First-principles data

Task: estimate the r²SCAN result for CrFeGaC (P-3m1).
Answer: plasma energy ħω_p 2.65 eV, rms Fermi velocity ⟨v_F²⟩^(1/2) 4.79 ×10⁵ m/s, ρ0λ product 36.1 ×10⁻¹⁶ Ω m², smallest principal plasma frequency 0.27 eV, ħω_p (max) 3.23 eV and ρ0λ along the best axis 24.2 ×10⁻¹⁶ Ω m²